Simulation summary

Compound	Symmetry	Case	Theory	Result
Ir2In2B	Immm	at 1.5 GPa	r2SCAN	lattice parameter a 3.306 Å; lattice parameter b 5.584 Å; unit-cell parameter c 8.560 Å; density 13.13 g/cm3; average nearest-neighbor distance ⟨d_NN⟩ 2.398 Å; minimum first-shell distance around Ir 2.118 Å
Na3Ag3As2	R-3m	-	PBEsol	B_0 35 GPa
InGeS3	P-31m	-	HSE06+D3(BJ)	min. optical phonon freq. at Γ (imag. as negative) 54.94 cm^-1
VRu2Zn	#123	at 16 GPa	PET-OMAD-S (machine-learned potential)	volume 12.3 Å³/atom